First-principles data

Task: estimate the SCAN+rVV10 result for Y3CuAl5 [P-62m].
Answer: ΔEf -0.57 eV/atom

Task: estimate the optB88-vdW result for AlPTe3Se [P1, #1].
Answer: ΔEf -0.15 eV/atom